{"formula": "conversion of adsorbed C2H5 and adsorbed oxygen into adsorbed CH3CH and adsorbed OH on Ru(10-11)", "xc": "RPBE//rev-vdW-DF2", "activation barrier from the separately adsorbed reactants [eV]": 1.28}